At the a mean-field microkinetic model on RPBE//rev-vdW-DF2 (worse than guessing on published processes) level, CoSi2 thermal ALD (Co(acac)3/purge/SiHCl3/purge/H2/purge) on the Si-terminated (111) surface of CoSi2 (doses: 10 Pa for 2 s then 100 Pa for 10 s then 100 Pa for 10 s, with 5 s purges, acac: acetylacetonate) (remark: this model missed its lab check; growth from the precursor alone may be false; the model has no sink for the precursor's carbon, so any that stays limits growth; no growth of CoSi2; that may be false, as this functional puts deposition too far uphill) shows a net growth per cycle (GPC) of Co at 400 °C of 0.00 atoms/nm² and a net growth per cycle (GPC) of Si at 400 °C of 0.00 atoms/nm².